DFT results

When Ta$_{3}$B$_{4}$ (Immm, no. 71) (Fuchs–Sondheimer p = 0, no grain-boundary scattering, averaged over orientations) is calculated with r²SCAN + a Boltzmann size-effect model (remark: not checked against measurements; its bulk resistivity comes from a calculation that missed its lab check), the resistivity at 295 K for a film thickness of 5 nm is 19.7 micro-ohm cm, the resistivity at 295 K for a film thickness of 10 nm is 14.8 micro-ohm cm, the resistivity at 295 K for a film thickness of 20 nm is 12.2 micro-ohm cm and the resistivity at 295 K for a film thickness of 50 nm is 10.6 micro-ohm cm. We ran r²SCAN + a Boltzmann size-effect model on Nb$_{3}$B$_{4}$ (Immm, no. 71) (single-crystalline, (110) top surface, I ∥ [1$\bar{1}$0], specularity parameter p = 0 at all surfaces) (remark: not checked against measurements; its bulk resistivity comes from a calculation that missed its lab check) and found that its resistivity at 295 K for a film thickness of 5 nm is 16.7 micro-ohm cm, its resistivity at 295 K for a film thickness of 10 nm is 12.9 micro-ohm cm and its resistivity at 295 K for a film thickness of 20 nm is 11.0 micro-ohm cm. We ran r²SCAN + a Boltzmann size-effect model on HfAu$_{3}$ (Pmmn, no. 59) ((100)-oriented top face, current direction [001], single-crystalline, specularity p = 0, a axis shorter than b) (remark: not checked against measurements; its bulk resistivity comes from a calculation that missed its lab check) and found that its resistivity at 295 K for a film thickness of 5 nm is 55.0 micro-ohm cm, its resistivity at 295 K for a film thickness of 10 nm is 44.7 micro-ohm cm and its resistivity at 295 K for a film thickness of 20 nm is 39.3 micro-ohm cm. We ran r²SCAN + a Boltzmann size-effect model on LuAlSi (Cmcm) ((111) top surface, current along [1-10], single crystal with fully diffuse surfaces) (remark: not checked against measurements; its bulk resistivity comes from a calculation that missed its lab check) and found that its resistivity at 295 K for a film thickness of 5 nm is 56.7 micro-ohm cm, its resistivity at 295 K for a film thickness of 10 nm is 40.6 micro-ohm cm and its resistivity at 295 K for a film thickness of 20 nm is 32.0 micro-ohm cm. When ScPtGa (Pnma) ((100) top surface, current along [010], single crystal with fully diffuse surfaces) is calculated with r²SCAN + a Boltzmann size-effect model (remark: not checked against measurements; its bulk resistivity comes from a calculation that missed its lab check), the resistivity at 295 K for a film thickness of 5 nm is 37.8 micro-ohm cm, the resistivity at 295 K for a film thickness of 10 nm is 32.6 micro-ohm cm and the resistivity at 295 K for a film thickness of 20 nm is 29.9 micro-ohm cm.